| Compound | Symmetry | Method | Calculated bandgap energy [eV] |
|---|---|---|---|
| B2NP | P3m1 | GW (G0W0@PBE) | 1.29 |
| buetschliite (CaK2C2O6) | - | WC | 4.39 |